First-principles data

r²SCAN+rVV10//rev-vdW-DF2 gives the dissociation of adsorbed CH<sub>3</sub>CH<sub>2</sub>I into adsorbed CH<sub>3</sub>CHI and H on CH<sub>2</sub>CHCHCH<sub>2</sub>-precovered Mo(110) (1.8 CH<sub>2</sub>CHCHCH<sub>2</sub> per nm²) (simulation cell of 1.12 nm² in the surface plane) (remark: the same calculation in rev-vdW-DF2 missed its lab check on clean surfaces' barriers; the layer has a lower arrangement that the search missed; the clean surface's value is doubtful; only an estimate, as no saddle converged; a reactant or product has no intact minimum; further bonds break past the saddle) an energy of the transition state less that on the clean surface, both relative to the gas of 0.08 eV.